DFT results

HSE06-D3(BJ)//r2SCAN+rVV10 predicts that the reaction O-H* + O-SiH(NMe2)2* → (O)2SiH(NMe2)* + HNMe2 (later ligand exchange; following O-H* + SiH(NMe2)3 → O-SiH(NMe2)2* + HNMe2; the grafted Si is bonded to one O of the surface) on hydroxylated monoclinic HfO2 (001) with a bridging OH density of 7.6 nm⁻² (in-plane supercell area of 1.06 nm²) has a lowest unoccupied level of the slab (after the step, with any gaseous product gone, relative to vacuum) of -1.31 eV.
DFT-PBEsol predicts that the band of the O-H stretch of OH bonded to Hf and Si (one mode per cell) at the reacting site before the step O-Hf(OMe)3* + H2S → O-Hf(OMe)2(SH)* + MeOH (earlier: Hf(OMe)4 monomer binds at O-H and loses OMe as MeOH) on Q³ α-cristobalite SiO2(101) surface (4.9 SiOH nm⁻²) (in-plane cell area of 1.6 nm²) (remark: such values missed their lab check in r2SCAN+rVV10) has a harmonic wavenumber of 3490 cm-1.